{"compound": "N DB with two Si back bonds and one Ga back bond near the Si3N4/Al0.25Ga0.75N interfaces on the polar faces", "system": "amorphous Si3N4 on Al0.25Ga0.75N(0001) (metal polarity), interface 1, 1.3 Å into the Si3N4", "method": "HSE06", "remark": "one site in one model; the carrier is trapped on other atoms nearby; this method missed its lab check", "Fermi level position above the Al0.25Ga0.75N VBM where the stable charge state changes between 0 and -1 [eV]": 1.27, "trap depth below the Al0.25Ga0.75N conduction band edge, 0/-1 transition [eV]": 2.45, "trap energy ET − EV for the 0/-1 transition, with respect to the a-Si3N4 valence band [eV]": 0.59, "trap level (0/-1) below EC of a-Si3N4 [eV]": 3.86}